[DFT (r2SCAN)] LaYCu2(110) in #225, thickness t = 5.0 Å: computed Eg = 0.00 eV
[DFT (PBEsol)] DyNiSi2 in Cmcm, (001) surface, 3.9 Å film (remark: not the ground state): mean nearest-neighbour distance = 2.439 angstrom, slab thickness d between the centres of the outermost atoms = 1.968 angstrom, minimum distance between any two atoms = 2.263 angstrom
[DFT (r2SCAN)] K6CuSi2O8 in #2, phosphorus on the oxygen site (P(O)) (site 4 of 4), on 1 of 16 sublattice sites (remark: doubtful: two programs disagree under PBEsol): substitutional energy = 5.52 eV
[WC] MnFe in P-6m2, Mo substituting for Fe, 1 in 18: density of states within about 0.4 eV of the Fermi energy = 1.221 states/eV per atom